Computed values

At the HSE06 with spin–orbit coupling level, CuIn2AsSe2 in I-4m2 shows a maximum hole effective mass over all directions of 0.69 m_e, a density of states effective mass of holes of 0.83 m_e and a valence band effective density of states N_v at room temperature of 1.9e+19 per cm³.
According to HSE06 with spin–orbit coupling, Ba5P4 in Cmce has a maximum hole effective mass over all directions of 5.1 m_e, a density of states effective mass of holes of 1.0 m_e and a valence band effective density of states N_v at room temperature of 2.5e+19 per cm³.
According to HSE06, Ti2S3 in C2/m has a maximum hole effective mass over all directions of 9.3 m_e, a density of states effective mass of holes of 2.6 m_e and a valence band effective density of states N_v at room temperature of 1e+20 per cm³.
At the HSE06 level, VNiO4 in C2/m shows a maximum hole effective mass over all directions of 8.5 m_e, a density of states effective mass of holes of 5.8 m_e and a valence band effective density of states N_v at room temperature of 3.5e+20 per cm³.